r²SCAN+SOC gives the (1 1 0) Nb2CN surface [Cmc2_1, #36] (12.4 Å film) a density of states N(E) averaged over approximately E_F ± 0.2 eV of 0.452 states/eV per atom.

HSE06 gives the (10-10) Mg4Pd2Ag3 surface [P-3m1, #164] (15.6 Å film) a density of states N(E) averaged over approximately E_F ± 0.2 eV of 0.322 states/eV per atom.

HSE06 gives TiRuRhZn [P4mm, #99] a density of states N(E) averaged over approximately E_F ± 0.2 eV of 0.364 states/eV per atom and a Fermi-surface average of v_F of 5.604 10⁵ m/s.

HSE06 gives the (10-10) Ti3Nb3GeSi2 surface [P-62m, #189] (5.9 Å film) a density of states N(E) averaged over approximately E_F ± 0.2 eV of 0.889 states/eV per atom.

r²SCAN+SOC predicts that the (10-10) surface of LaScPd2Ga2 [P-3m1] (15.4 Å film) has a density of states N(E) averaged over approximately E_F ± 0.2 eV of 0.735 states/eV per atom.

r2SCAN gives the (1 0 0) Fe4CoPt3 surface [I4/mmm, #139] (9.4 Å film) a density of states N(E) averaged over approximately E_F ± 0.2 eV of 0.832 states/eV per atom, a spin polarisation near the Fermi level of -65.90 % and a largest on-site spin moment of 3.389 Bohr magnetons.

r2SCAN predicts that the (1 0 0) Pd5Cu2Sb surface [I4/mmm, #139] (6.1 Å film) has a density of states N(E) averaged over approximately E_F ± 0.2 eV of 0.482 states/eV per atom.

PBEsol gives a slab cut parallel to the (001) plane of Sr3Rh4Zn2 (about 8 Å thick (on the ordered crystal's own axes), with Pt for the outermost Rh) (remark: doubtful) a density of states N(E) averaged over approximately E_F ± 0.2 eV of 0.734 states/eV per atom.

r²SCAN+SOC predicts that the (0 1 0) Ti4Mo3 surface [Cm, #8] (7.9 Å film) has a density of states N(E) averaged over approximately E_F ± 0.2 eV of 1.122 states/eV per atom.

HISS predicts that the (10-10) MgSc4PtCu2 surface [R-3m, #166] (4.0 Å film) has a density of states N(E) averaged over approximately E_F ± 0.2 eV of 0.845 states/eV per atom.

PBEsol predicts that the (1 0 0) La2Ir2Pt2P3 surface [I-4m2, #119] (6.1 Å film) has a density of states N(E) averaged over approximately E_F ± 0.2 eV of 0.673 states/eV per atom.

PBEsol gives the (010) surface of Ta3V2Mo3 [Immm] (9.0 Å film) a density of states N(E) averaged over approximately E_F ± 0.2 eV of 0.940 states/eV per atom.